According to DD-PBE0 on HSE06 geometries, the point defect Fe<sub>Ti</sub> in anatase titanium(IV) oxide (charge +2, spin 2, about Cs symmetry, nucleus: O with 1 Fe at 1.84 Å and 2 Ti at 1.98 Å, 1.84 Å from the atom with the most spin) (remark: a lower, rearranged state exists) has a ¹⁷O Fermi contact term of -2.41 MHz, a ¹⁷O anisotropic hfi parameter (A∥ − a)/2 of -5.01 MHz, a nuclear quadrupole coupling constant of ¹⁷O of -4.60 MHz and a spin density integrated over the atom's Voronoi cell of 0.046 electrons.

At the optB88-vdW//rev-vdW-DF2 level, decomposition of adsorbed SiH<sub>3</sub>CH<sub>3</sub> to adsorbed CH<sub>3</sub> and adsorbed SiH<sub>3</sub> on the Cu(111) surface (remark: the same calculation in rev-vdW-DF2 missed its lab check; a lower path, on which other bonds change too, may exist) shows a forward barrier E<sub>a</sub>,fwd, referenced to the adsorbed reactant of 1.69 eV and a TS energy vs. gas-phase reactant of 1.39 eV.

According to r2SCAN, a Ga atom (neighbours O at 1.82, 1.83, 1.89 and 1.93 Å; nearest metal Ga at 3.08 Å; 2.25 Å from the defect) at interstitial H (charge 0; as H on metal; nearest metals Ga at 1.8 Å, Ga at 2.2 Å, Ga at 2.6 Å, Ga at 2.8 Å and Ga at 3.4 Å) in amorphous form of Ga<sub>2</sub>O<sub>3</sub> (remark: a learned potential made the glass; this method's Ga and In couplings were 30 to 70% too small in two measured radicals; the isotropic part lacks core polarization; this form is never the stable one in HSE06) has an isotropic hyperfine parameter for ⁶⁹Ga of -87.0 MHz, a smallest-magnitude principal component of the ⁶⁹Ga HFC tensor of -83.0 MHz, a ⁶⁹Ga hyperfine coupling A<sub>yy</sub> (intermediate-magnitude principal value) of -86.0 MHz and a ⁶⁹Ga hyperfine tensor eigenvalue of greatest magnitude of -92.0 MHz.

According to r2SCAN+SOC, LuCd<sub>2</sub> in P6/mmm, hexagonal (remark: not checked against measurements; the lattice has imaginary phonons at 295 K in one or more functionals) has a Fermi surface area (both spin channels included) of 28.8 Å⁻², a ⟨v<sub>F</sub>⟩ of 7.97 ×10⁵ m/s and a density of states at the Fermi level of 0.577 states/(eV atom).

According to HSE06 on r2SCAN geometries, an O atom (neighbours Zn at 1.96 Å (which has 4 O), In at 2.09 Å (6 O), In at 2.17 Å (3 O), In at 2.55 Å (6 O); 4.23 Å from the defect) at an O vacancy holding one H (charge 0; as H on metal; the missing O was bonded to 2 In, 1 Ga and 1 Zn; nearest metals Ga at 2.0 Å, In at 2.1 Å, In at 2.2 Å, Zn at 2.4 Å and In at 3.4 Å) in a-In–Ga–Zn–O with cation ratio In:Ga:Zn = 5:1:3 (remark: not checked against measurements; a learned potential made the glass; this form is never the stable one in HSE06) has an oxygen-17 isotropic hyperfine coupling (HFC) of -28.4 MHz, a smallest-magnitude principal component of the oxygen-17 hyperfine interaction of -17.7 MHz, a ¹⁷O hyperfine principal value (intermediate in magnitude) of -17.9 MHz and a principal value of A(¹⁷O) with the largest magnitude of -49.6 MHz.

At the r2SCAN level, Pca2₁ Hf<sub>0.5</sub>Zr<sub>0.5</sub>O<sub>2</sub> with 6.25% Ce on the cation sites ((001) film, +1% biaxial strain, Hf<sub>15</sub>Zr<sub>15</sub>Ce<sub>2</sub>O<sub>64</sub> SQS cell, homogeneous polarization switching via the tetragonal phase) (remark: the same calculation in r2SCAN+rVV10 missed its lab check; the tetragonal structure is no minimum here, so the path may pass by others; real films switch at far lower fields) shows an intrinsic switching field from the maximum slope of the energy path, forward of 11.3 MV/cm and an E<sub>c</sub> (intrinsic, max. path slope, backward) of 11.2 MV/cm.

At the a collision-limit estimate on r2SCAN-D4//PBE0-D3(BJ) level, the gas-phase reaction GeH3(SH) → GeH3 + SH (remark: not checked against measurements) shows an upper bound on log10(k∞/s⁻¹) at 200 °C of -17.5, an upper bound on log10(k∞/s⁻¹) at 300 °C of -11.5 and an upper bound on log10(k∞/s⁻¹) at 400 °C of -7.3.

At the PBE0-D3(BJ)/SMD//B3LYP-D4 level, the reaction of H<sub>3</sub>O⁺(aq) with the SiGe model cluster GeH<sub>2</sub>(SiH<sub>3</sub>)-OH that hydrolyzes the Ge–O bond (microsolvated by 3 extra waters, 1 mol/L etchant, associative route) (remark: this method missed its lab check; the change with temperature is unreliable) shows a lg(k/s⁻¹) per bond from Eyring theory at 80 °C and c(etchant) = 1 mol/L of 6.7 and a lg(k/s⁻¹) per bond from Eyring theory at 160 °C and c(etchant) = 1 mol/L of 6.1.

At the LDA level, strontium-doped wurtzite ZnO (25% of cation sites) (zero stress, single Zn<sub>36</sub>Sr<sub>12</sub>O<sub>48</sub> SQS, monodomain state) (remark: not checked against measurements) shows an elastic stiffness constant C<sub>11</sub> of 141 GPa, an elastic stiffness constant C<sub>12</sub> of 91 GPa, an elastic stiffness constant C<sub>13</sub> of 88 GPa, an elastic stiffness constant C<sub>33</sub> of 150 GPa and an elastic stiffness constant C<sub>44</sub> of 26 GPa.

According to r2SCAN on HSE06 geometries, the point defect V<sub>Si</sub> in zirconium(IV) silicate in I4<sub>1</sub>/amd, tetragonal (charge -3, spin 1/2, about Cs symmetry, nucleus: Zr with 8 O at 1.98 to 2.41 Å, 2.15 Å from the atom with the most spin) (remark: this charge is never the stable one; the isotropic part lacks core polarization; in a test radical the isotropic part was over 25% off the all-electron value) has an anisotropic component (A∥ − A<sub>iso</sub>)/2 of the ⁹¹Zr hyperfine tensor of -1.92 MHz.

According to rev-vdW-DF2, adsorbed SiCl<sub>2</sub>I on Si-terminated Mo<sub>5</sub>Si<sub>3</sub>(110) (remark: this method missed its lab check) has a formation energy relative to HCl(g), SiH<sub>4</sub>(g), HI(g) and H<sub>2</sub>(g) of -3.59 eV.

At the rev-vdW-DF2 level, an overlayer of atomic nitrogen on the Sc/Si-terminated (010) surface of ScSi (lattice parameters c < a < b) (slab cell with a surface area of 1.16 nm²) (remark: the surface itself rearranges; lies above a mixture of thinner and denser layers in rev-vdW-DF2) shows a work function at a coverage of 6.9 per nm² of 3.85 eV, a Δq<sub>Bader</sub> per adsorbate (mean, negative for electron gain) at 6.9 nm⁻² of -1.97 e, a work function at a coverage of 8.6 per nm² of 4.36 eV and a Δq<sub>Bader</sub> per adsorbate (mean, negative for electron gain) at 8.6 nm⁻² of -1.97 e.